DFT results

At the hybrid DFT (HSE06) level, Eu$_2$W$_3$O$_{12}$ (space group C2/c) shows a site-resolved spin magnetic moment of Eu of 5.90 Bohr magnetons. At the revPBE level, EuO (space group Fm-3m) shows a site-resolved spin magnetic moment of Eu of 6.62 Bohr magnetons. In experiments on EuO (Fm-3m), the ordered moment is 6.9 μB (rock salt, for Eu).